Calculated properties

According to rev-vdW-DF2, in-plane Te_S + V_S pair in a suspended 2H-WS2 monolayer has a stable charge state at midgap Fermi level of 0.00 e.